Computed values

formula  case  functional  remark  result
Co substituting for Si at the coincidence interface of B20 CoSi(001) with Ta-terminated WC-type TaN(0001)  one antisite atom per 1.54 nm², matched at 8:21 surface cells, rotated by 0°, TaN strained by -0.5% and -1.5%  RPBE  not checked against measurements; an idealized interface, with no sites tried inside the TaN; the interface was relaxed in a higher electronic state  solute binding energy at the most stable site relative to a substitutional site in bulk CoSi, negative if bound -1.02 eV
Al-substituted Pbca Hf0.5Zr0.5O2 (antipolar orthorhombic), Al/(all cations) = 6.25%, compensating O vacancy site fraction = 1.56%  in-plane cell vectors of the polar phase's (001) plane scaled by +3% biaxial strain, own orientation of lowest energy, one special quasi-random Hf15Zr15Al2O63 cell  r²SCAN  not checked against measurements  calculated bandgap energy (counting any defect levels) 4.12 eV
one Sn atom on free-standing monolayer 1H-WSe2 with O in place of one Se of the upper face  -  HSE06+rVV10 on r2SCAN+rVV10 geometries  the same calculation in r2SCAN+rVV10 missed its lab check  E_b at the lowest-energy site, relative to the free atom (positive = bound) 1.16 eV; energy at the top of the pass-through barrier, relative to the atom far from the sheet 3.44 eV; energy relative to an adatom on the pristine sheet at its deepest site -0.18 eV; saddle-point energy for permeation through the sheet, relative to an adatom on the pristine sheet 4.42 eV
non-crystalline SiO2 with 4.1 surface OH groups per square nanometer  tetrakis(dimethylamido)hafnium adsorbed on a full inhibitor layer of 2,2,6,6-tetramethyl-3,5-heptanedione (enol) (bound by Hthd + OH* → C11H19O2* + H2O; 1.4 per nm²), surface cell area 1.45 nm²  transition-state theory on r2SCAN+rVV10  not checked against measurements; one patch of a glass that a learned potential made; the reference layer relaxed to a lower form; the slab has a lower form; with estimated vibrations  k_B T² d ln k_des/dT for molecular desorption at 250 °C 0.78 eV; log10 of the prefactor of molecular desorption in s⁻¹ at 250 °C 19.1; log10 of the rate constant for non-dissociative desorption in s⁻¹ at 150 °C 9.7; log10 of the rate constant for non-dissociative desorption in s⁻¹ at 250 °C 11.5; log10 of the rate constant for non-dissociative desorption in s⁻¹ at 350 °C 12.7
neutral Mn atom interacting with a neutral Rb atom in vacuum  lowest-energy state found, zero impact parameter, as a function of c.m. collision energy  scalar-relativistic r2SCAN  not checked against measurements  classical turning point at 1 eV 2.405 angstrom; classical turning point at 3 eV 1.996 angstrom; classical turning point at 10 eV 1.616 angstrom; classical turning point at 30 eV 1.324 angstrom; classical turning point at 100 eV 1.037 angstrom; classical turning point at 300 eV 0.805 angstrom
cleavage of the Si–O bond by aqueous H2PO4⁻ in the Si(OSiH3)3-OH cluster model of SiO2  microsolvated by 3 extra waters, 1 mol/L etchant, associative route  ωB97M-V/C-PCM//B3LYP-D4  this method missed its lab check; the change with temperature is unreliable  log10 of the Eyring rate constant per bond (s⁻¹) at 80 °C and 1 M etchant 4.1; log10 of the Eyring rate constant per bond (s⁻¹) at 160 °C and 1 M etchant 3.7
second transition state in the aqueous cleavage of the Si-O bond of Si(NH2)3-OSiH3 (a cluster model of silicon oxynitride) by OH⁻  3 further explicit waters, etchant at 1 mol/L, associative path; at this point: Si-O breaks  B3LYP-D4/C-PCM  -  length of the Si–O bond to the leaving group 2.501 angstrom; absolute value of the imaginary frequency 108 cm-1
amorphous phase of Al2SiO5  one H2 molecule, diffusion bottleneck of a single cell, in an Al3Si3O6 ring, centered 1.74 Å from the closest atom of the guest-free glass, closest contact d(H–O) = 2.06 Å  r2SCAN+rVV10  not checked against measurements; a learned potential made the glass  activation energy of permeability (peak of the lowest-barrier path across the glass, gas-phase reference) 0.86 eV; migration energy E_m (deepest site to the peak of the lowest-barrier path across the glass) 0.93 eV; zero-point vibrational energy correction to the permeation barrier height 0.16 eV
Co(cyclo-CCHCHCHCH)(CO)2(ads) on Co(0001)  -  RPBE//rev-vdW-DF2  the same calculation in rev-vdW-DF2 missed its lab check; some starts fell apart, so it may be short-lived  formation energy relative to Co(s), CH4(g), H2O(g) and H2(g) 10.86 eV
Si3N4 on (111) silicon  Si atom (bonded to 1 H at 1.46 Å and 3 N at 1.67 to 1.82 Å; 3.6 Å into the amorphous Si3N4 from the interface) in a stack  HSE06 ΔSCF  atoms' shifts narrowly missed their lab check; one small model of the interface; the frozen core made Si's shifts 12% too large in test molecules; includes this model's interface dipole  Si 2p core-level shift with respect to the mean binding energy in the silicon interior 2.50 eV
gas-phase dissociative ionization e⁻ + SnH3(iPr) → SnH3⁺ + iPr + 2 e⁻  -  B2GP-PLYP-D3(BJ)//ωB97X-D3(BJ)  not checked against measurements  minimum energy thermochemically required for the reaction at 0 K 10.14 eV
regular Si-O bond near the a-HfO2/a-SiO2 interface  1.3 Å into the amorphous SiO2 from interface 1, total charge 0, reaction: Si-O + HF → Si-F + H-O  RPBE  one path at one site in one model; an end point may not be fully relaxed; the path dips below its start; not checked against measurements  reaction energy (negative = exothermic) 1.51 eV